Computed values

monoclinic Ba₃Mg₂ZnCu₆ (space group C2/m); r2SCAN+SOC; mean density of states in a window of roughly ±0.4 eV centred on EF 0.496 states/eV per atom
CuGaSnTe4 (space group I-4); DFT (PBEsol); cell volume per atom 30.1 A^3/atom
tetragonal BaCaW₂S₈ (space group I-4); r2SCAN+D3(BJ); formation enthalpy -1.21 eV/atom
CoSbS4 (space group C2/m); r2SCAN+rVV10; electron effective mass 1.13 m_0
orthorhombic CsRbSbF₅ (space group Amm2); BEEF-vdW (remark: doubtful: it includes the strain energy of another functional's geometry); excess enthalpy over a mechanical mixture of Cmcm Rb₂SbF₅ and Cmcm Cs₂SbF₅ 3.513 meV/atom
tetragonal NaBaSeF (space group P4/nmm); QSGW; theoretical electronic band gap 5.27 eV
AgCuAl2Se4 (space group I-42m); DFT (PBEsol); bulk modulus K 68 GPa
LaTlSe2 (space group R-3m); DFT (PBEsol); softest optical mode frequency at q = 0 (negative if unstable) 43.99 cm⁻¹